First-principles data

Calculations on Si substituting for Al in In2AlAs2Sb (P3m1) (1 in 4) with DFT (r2SCAN) yield a substitutional energy of 1.86 eV.

Calculations on a substitutional lead dopant in body-centered cubic Mo (1 out of 32) with DFT (r2SCAN) (remark: doubtful) yield a substitutional energy of 2.01 eV.